Computed values

Crystal, System, Functional, Remark, Result
α-cristobalite SiO2 cut along the (101) plane and hydroxylated to 4.9 Q³ Si–OH groups per nm², "etch step (*O)2HfF2 + HF(g) → (*O)HfF3 + *OH (HF breaking the Hf-O back bond; once the site has reacted with 1 HF; Hf in place of the reacting Si atom; the site also has a dative bond to *OH), 1.63 nm² cell", RPBE//r2SCAN+rVV10, not checked against measurements; the path runs on past a lower adduct, energy of reaction (infinitely separated reactants to product) -0.12 eV
reaction Cu(dmap)2* → Cu(dmap)* + dmap* on Al/Cu-terminated η2-CuAl(001) (axes b < c < a), dmap: 1-dimethylamino-2-propoxide, rev-vdW-DF2, this method puts whole depositions too far uphill, reaction energy with each species adsorbed separately -0.71 eV